Calculated properties

compound & space group & system & functional & remark & result \\
\hline
Na2TeO3 & Pma2 & +0.75% uniaxial strain along [100] & GGA-PBE & doubtful: it includes the strain energy of another functional's geometry & E$_{strained}$ − E$_{unstrained}$ -0.448 meV per atom \\
wurtzite gallium arsenide & P6$_3$mc & +1.2% uniaxial strain along [11-20] & GFN1-xTB (tight binding) & - & E$_{strained}$ − E$_{unstrained}$ 0.821 meV per atom; uniaxial stress (tension positive) 0.929 GPa \\